DFT results

| crystal | symmetry | theory | result |
|---|---|---|---|
| NpPN | Cmcm | DFT-r2SCAN | sizes of spin moments (with spin-orbit coupling, Np) 2.34 μB; sizes of spin moments (with spin-orbit coupling, N) 0.17 μB |
| VNiPt2 intermetallic | I4/mmm | DFT-r2SCAN | sizes of spin moments (with spin-orbit coupling, V) 1.02 μB; sizes of spin moments (with spin-orbit coupling, Ni) 0.31 μB |
| LiPbGdSe3 | C2/m | r2SCAN+rVV10 | sizes of spin moments (with spin-orbit coupling, Gd) 6.96 μB |
| TlMnNpS4 (thallium manganese neptunium sulfide) | P2_1/m | DFT-r2SCAN | sizes of spin moments (with spin-orbit coupling, Mn) 3.27 μB; sizes of spin moments (with spin-orbit coupling, Np) 3.11 μB; net spin moment (with spin-orbit coupling) 6.88 μB per formula unit |
| Rb2IrNb3O12 (rubidium iridium niobium oxide) | R-3m | DFT-r2SCAN | sizes of spin moments (with spin-orbit coupling, Ir) 0.66 μB; net spin moment (with spin-orbit coupling) 1.89 μB per formula unit |
| TaSe2 | P-6m2 | r2SCAN+rVV10 | sizes of spin moments (with spin-orbit coupling, Ta) 0.27 μB; net spin moment (with spin-orbit coupling) 0.53 μB per formula unit |
| CsPuCl6 | P-31c | r2SCAN+rVV10 | sizes of spin moments (with spin-orbit coupling, Pu) 2.94 μB |
| EuAlTaO5 (europium aluminum tantalum oxide) | C2/c | DFT-r2SCAN | sizes of spin moments (with spin-orbit coupling, Eu) 6.61 μB; net spin moment (with spin-orbit coupling) 6.97 μB per formula unit |
| Ba2InPuO6 | I4/m | r2SCAN+U | sizes of spin moments (with spin-orbit coupling, Pu) 2.57 μB |
| Rb2MgPu2Se6 (rubidium magnesium plutonium selenide) | C2/m | r2SCAN+rVV10 | sizes of spin moments (with spin-orbit coupling, Pu) 3.97 μB; net spin moment (with spin-orbit coupling) 7.75 μB per formula unit |
| Mg2PuN3 (magnesium plutonium nitride) | Pnma | DFT-r2SCAN | sizes of spin moments (with spin-orbit coupling, Pu) 2.57 μB; sizes of spin moments (with spin-orbit coupling, N) 0.11 μB |
| ReSr2O3N | Cmcm | DFT-r2SCAN | sizes of spin moments (with spin-orbit coupling, Re) 0.14 μB; net spin moment (with spin-orbit coupling) 0.35 μB per formula unit |
| V2NiAu intermetallic | P4/mmm | DFT-r2SCAN | sizes of spin moments (with spin-orbit coupling, V) 1.32 μB |
| UMoB4 (uranium molybdenum boride) | Cmmm | DFT-r2SCAN | sizes of spin moments (with spin-orbit coupling, U) 1.24 μB |
| Ta2FeCo9 intermetallic | P4/mmm | DFT-r2SCAN | sizes of spin moments (with spin-orbit coupling, Ta) 0.26 μB; sizes of spin moments (with spin-orbit coupling, Fe) 3.01 μB; net spin moment (with spin-orbit coupling) 12.42 μB per formula unit |
| Cs3HgMn2Cl9 (cesium mercury manganese chloride) | R-3m | r2SCAN+U+rVV10 | sizes of spin moments (with spin-orbit coupling, Mn) 4.47 μB |
| YbPdGe | Imm2 | DFT-r2SCAN | sizes of spin moments (with spin-orbit coupling, Yb) 0.15 μB |
| Ra4CoRe2O12 (radium cobalt rhenium oxide) | R-3m | r2SCAN+U | sizes of spin moments (with spin-orbit coupling, Co) 2.67 μB; net spin moment (with spin-orbit coupling) 3.00 μB per formula unit |
| TlCu2MoCl8 | P-1 | r2SCAN+U+rVV10 | sizes of spin moments (with spin-orbit coupling, Cu) 0.33 μB; sizes of spin moments (with spin-orbit coupling, Mo) 1.46 μB |
| Fr2KCrF6 (francium potassium chromium fluoride) | Fm-3m | r2SCAN+U | sizes of spin moments (with spin-orbit coupling, Cr) 2.42 μB; net spin moment (with spin-orbit coupling) 3.00 μB per formula unit |
| Ba2ScWO6 (barium scandium tungsten oxide) | R-3m | r2SCAN+U | sizes of spin moments (with spin-orbit coupling, W) 0.40 μB |
| La5Co2Te (lanthanum cobalt telluride) | I4/mcm | DFT-r2SCAN | sizes of spin moments (with spin-orbit coupling, Co) 0.77 μB; net spin moment (with spin-orbit coupling) 0.15 μB per formula unit |
| Sr2MnGaTe5 (strontium manganese gallium telluride) | Cmc2_1 | r2SCAN+rVV10 | sizes of spin moments (with spin-orbit coupling, Mn) 4.18 μB; net spin moment (with spin-orbit coupling) 4.06 μB per formula unit |
| CeUH2Br4 | P-6m2 | r2SCAN+rVV10 | sizes of spin moments (with spin-orbit coupling, Ce) 0.92 μB; sizes of spin moments (with spin-orbit coupling, U) 2.19 μB |